When the recoil ejection of F from the surface of (100) face of silicon, 2×1 reconstructed and covered with one chlorine per dimer atom, after 5.1 chlorine atoms per square nanometer are swapped for fluorine (F atom 0.42 Å below the topmost atom, with 1 F-Si bond to the surface, recoil along the outward surface normal, 1.18 nm² cell, 0 K) is calculated with DFT-r2SCAN (remark: Bader's method divides the host's own bonds unreliably), the mean Bader charge ⟨q_Si⟩ of its bonding partners before the recoil is 0.82 e.